Crystal	Space group	Method	Volume per atom [Å^3/atom]
NbW₂S₅Te	Cm, no. 8	r2SCAN+D3(BJ)	20
Ir₅Cu₂	Immm, no. 71	PET-OMAD-S (machine-learned potential)	13